Calculated properties

Compound, Functional, Result
AlP/Al0.375Ga0.625P on AlP(001), HSE06 + spin-orbit coupling, conduction band offset of Al0.375Ga0.625P with respect to AlP 0.351 eV; valence band offset of AlP with respect to Al0.375Ga0.625P -0.398 eV; computed bandgap of AlP 2.250 eV; computed bandgap of Al0.375Ga0.625P 2.203 eV
In0.875Al0.125As0.125P0.875/InP heterostructure on InP(001), HSE06 + spin-orbit coupling, conduction band offset of InP with respect to In0.875Al0.125As0.125P0.875 -0.107 eV; valence band offset of In0.875Al0.125As0.125P0.875 with respect to InP 0.031 eV; computed bandgap of In0.875Al0.125As0.125P0.875 1.460 eV; computed bandgap of InP 1.384 eV